Formula & Case & Method & Remark & Quadrupole coupling C_Q of ⁷¹Ga [MHz] & Field-gradient asymmetry η \\
\hline
amorphous InGaZnO$_{4}$ generated with a cooling rate of 3 K/ps & Ga atom (bonded to 5 O at 1.83 to 2.31 Å), non-defective cell, melt-quench realization 1 & r2SCAN & such values missed their lab check; a learned potential made the glass & 16.2 & 0.80 \\